First-principles data

| crystal | symmetry | functional | remark | polycrystalline longitudinal elastic wave velocity v_l [km s⁻¹] | isotropic aggregate V_S [km s⁻¹] | elastic Debye temperature θ_D [K] |
|---|---|---|---|---|---|---|
| Ba6ZrO8 | Fm-3m, #225 | SevenNet-l3i5 (machine-learned potential) | - | 4.821 | 2.723 | 323.5 |
| In2Al3GaN6 | Pm, #6 | PET-MAD-S 1.6+D3(BJ) (machine-learned potential) | - | 7.630 | 4.255 | 615.9 |
| Zn2Cd4S5Se | P1, #1 | GGA-PBEsol | - | 4.364 | 2.094 | 245.6 |
| Zr2MoRh | Fm-3m, #225 | PET-MAD-S 1.6 (machine-learned potential) | - | 5.037 | 2.579 | 327.7 |
| B4Si4Ge4As3P | P2, #3 | PET-OMat-S (machine-learned potential) | - | 6.810 | 4.146 | 529.4 |
| Hf4AgPd3Cu4 | I4mm, #107 | r2SCAN meta-GGA | - | 4.402 | 2.163 | 286.6 |
| NaLi2Rh3S6 | R-3, #148 | AM05 | - | 5.250 | 2.921 | 380.9 |
| LaYAgZn | F-43m | MACE-MPA-0 (machine-learned potential) | - | 3.486 | 1.778 | 201.0 |
| Ta2TiCr3P3 | Amm2, #38 | GGA-PBEsol | - | 6.807 | 3.865 | 547.2 |
| MgZrCo2 | Fm-3m, #225 | PET-OMat-S (machine-learned potential) | - | 5.731 | 3.179 | 430.9 |
| Pb2ZrSnO6 | R3 | GGA-PBEsol | - | 4.969 | 2.734 | 377.4 |
| Ti15In6Bi2As | Fmmm, #69 | GGA-PBEsol | - | 5.093 | 2.778 | 353.4 |
| Mn4GeS8 | F-43m | SevenNet-0 (machine-learned potential) | - | 4.629 | 2.485 | 313.1 |
| Y2CoZn | Fm-3m | MACE-MPA-0 (machine-learned potential) | - | 4.404 | 2.318 | 281.1 |
| YNpH4 | P4/mmm, #123 | GGA-PBEsol | - | 4.259 | 2.328 | 342.7 |
| V3Fe4Ga | Pmmm, #47 | r2SCAN meta-GGA | doubtful | 5.598 | 3.264 | 462.7 |